Computed values

otherwise H-saturated Si(001)-2×1 with in-plane strain ε∥ = −1.5%, reaction Cl* + H* → HCl(g) (recombinative desorption) at the two atoms of one dimer (Si-Cl and Si-H), 2.29 nm² slab cell by HSE06-D3(BJ)//r2SCAN+rVV10 (remark: not checked against measurements) => reaction energy with products at infinite separation 3.03 eV, ΔE_rxn (adsorbed products, before desorption) 2.71 eV, desorption energy of the gaseous product 0.32 eV
Mo(C6H6)2 adsorbed on O-precovered Mo(110) with 11.4 O atoms per nm², simulation cell of 1.75 nm² in the surface plane by rev-vdW-DF2 (remark: includes a transfer of charge that depends on the cell, and is probably overstated; the layer has a lower arrangement that the search missed) => total net Bader charge summed over the adsorbate atoms 0.80 e, adsorption-induced work function change -2.19 eV, maximum harmonic vibrational wavenumber of the adsorbate 3117 cm-1